formula & system & method & remark & result \\
\hline
anatase TiO2 with 2 Al for Ti and 1 O vacancy in 32 formula units & lowest arrangement found, stress-free, space group C2/m & r2SCAN+rVV10 & not checked against measurements & mean bond distance around Ti 1.940 Å; minimum Ti bond distance d$_{min}$ 1.784 Å; Ti effective coordination number 5.9; largest Ti displacement magnitude u$_{max}$ from ideal positions 0.31 Å; mean bond distance around Al 1.835 Å; minimum Al bond distance d$_{min}$ 1.768 Å \\
anatase TiO$_2$ with 3 Ti replaced by B plus 1 B interstitial per 16 f.u. & lowest-energy configuration found, zero stress, space group P1 & r2SCAN+rVV10 & not checked against measurements & mean bond distance around Ti 1.928 Å; Ti effective coordination number 5.4; mean bond distance around B 1.397 Å; B effective coordination number 3.2 \\
anatase TiO2 with 1 Er for Ti and 1 interstitial H in 16 formula units & lowest arrangement found, stress-free, space group Pm & r2SCAN+rVV10 & not checked against measurements & mean bond distance around Ti 1.945 Å; minimum Ti bond distance d$_{min}$ 1.841 Å; Ti effective coordination number 5.8; largest Ti displacement magnitude u$_{max}$ from ideal positions 0.16 Å; mean bond distance around Er 2.157 Å; minimum Er bond distance d$_{min}$ 2.100 Å \\